{"compound": "β′-MoO3", "space_group": "P21/c", "method": "r2SCAN+U", "shear modulus [GPa]": 42, "Young's modulus [GPa]": 89}
{"compound": "Mn2V3O8", "space_group": "P63mc", "method": "r2SCAN+rVV10", "shear modulus [GPa]": 52, "Young's modulus [GPa]": 141}
{"compound": "La5Zn2O2", "space_group": "Ima2", "method": "r2SCAN+rVV10", "shear modulus [GPa]": 18, "Young's modulus [GPa]": 49}
{"compound": "Mo2As3P", "space_group": "Cm", "method": "DFT-r2SCAN", "shear modulus [GPa]": 104, "Young's modulus [GPa]": 257}
{"compound": "defect chalcopyrite ZnGa2S4", "space_group": "I-4", "method": "r2SCAN+rVV10", "shear modulus [GPa]": 33, "Young's modulus [GPa]": 82}
{"compound": "CuInGeSe4", "space_group": "I-4", "method": "r2SCAN+rVV10", "shear modulus [GPa]": 20, "Young's modulus [GPa]": 52}
{"compound": "Fe5Sn", "space_group": "P-3m1", "method": "DFT-PBEsol", "shear modulus [GPa]": 68, "Young's modulus [GPa]": 180}
{"compound": "Ti5Nb3", "space_group": "Pmm2", "method": "DFT-r2SCAN", "shear modulus [GPa]": 31, "Young's modulus [GPa]": 87}
{"compound": "Nd2PdGe3", "space_group": "Pmm2", "method": "DFT-r2SCAN", "shear modulus [GPa]": 48, "Young's modulus [GPa]": 123}
{"compound": "Ru3PdGa4", "space_group": "Pmmm", "method": "r2SCAN+rVV10", "shear modulus [GPa]": 102, "Young's modulus [GPa]": 264}
{"compound": "LaZr4N5", "space_group": "I4/m", "method": "DFT-r2SCAN", "shear modulus [GPa]": 129, "Young's modulus [GPa]": 324}
{"compound": "Mo3Te4", "space_group": "R-3", "method": "r2SCAN+rVV10", "shear modulus [GPa]": 16, "Young's modulus [GPa]": 42}
{"compound": "K2Sb3Te6", "space_group": "C2/m", "method": "r2SCAN+rVV10", "shear modulus [GPa]": 13, "Young's modulus [GPa]": 32}
{"compound": "CuSbS3", "space_group": "R-3", "method": "r2SCAN+rVV10", "shear modulus [GPa]": 23, "Young's modulus [GPa]": 58}
{"compound": "RhGeTe", "space_group": "Pbca", "method": "r2SCAN+rVV10", "shear modulus [GPa]": 80, "Young's modulus [GPa]": 198}
{"compound": "SnSe2", "space_group": "Pa-3", "method": "DFT-r2SCAN", "shear modulus [GPa]": 12, "Young's modulus [GPa]": 34}
{"compound": "Sr3Nb6O11", "space_group": "P-3m1", "method": "r2SCAN+rVV10", "shear modulus [GPa]": 50, "Young's modulus [GPa]": 136}
{"compound": "YNb2Al4", "space_group": "I4/mmm", "method": "DFT-r2SCAN", "shear modulus [GPa]": 82, "Young's modulus [GPa]": 200}
{"compound": "Y6Cu11O24", "space_group": "P-1", "method": "r2SCAN+U", "shear modulus [GPa]": 66, "Young's modulus [GPa]": 174}
{"compound": "orthorhombic SnSe", "space_group": "Pnma", "method": "r2SCAN+rVV10", "shear modulus [GPa]": 20, "Young's modulus [GPa]": 48, "experimental value": "shear modulus 9.7 GPa (ultrasonic pulse echo), Young's modulus 39 GPa (α)"}
{"compound": "BaAu2GeSe4", "space_group": "I222", "method": "r2SCAN+rVV10", "shear modulus [GPa]": 10, "Young's modulus [GPa]": 28}
{"compound": "Tl2Te3O7", "space_group": "P-1", "method": "DFT-r2SCAN", "shear modulus [GPa]": 15, "Young's modulus [GPa]": 37}
{"compound": "Ca2BeSi2O7", "space_group": "P-421m", "method": "DFT-r2SCAN", "shear modulus [GPa]": 67, "Young's modulus [GPa]": 168}
{"compound": "Sc2BiSe", "space_group": "P63/mmc", "method": "DFT-r2SCAN", "shear modulus [GPa]": 46, "Young's modulus [GPa]": 114}